BEEF-vdW run on Ta3Nb3W2C4 (space group P3m1) finished: density of states within about 0.4 eV of the Fermi level = 0.382 states/eV per atom
r2SCAN+D3(BJ) run on W₂S₃Se (space group P2₁/m, No. 11), 2D form, thickness 1 layer finished: cleavage energy = 0.45 J/m²
mBEEF run on MgCdSSe (space group P3m1), (11-20) surface, 6.3 Å film finished: ionization energy = 6.53 eV
PBEsol+DMFT run on Ca2Rh3Ni (space group R-3m) finished: largest lasting moment of a d shell in the paramagnet = 0.142 μB, largest instantaneous moment of a d shell = 1.137 μB